Simulation summary

Compound & Space group & Method & Largest magnetic moment from the spin density integrated over an atomic sphere [Bohr magnetons] \\
\hline
triclinic Co$_3$(SeO$_3$)$_3$·H$_2$O & #2 & r2SCAN+U & 2.62 \\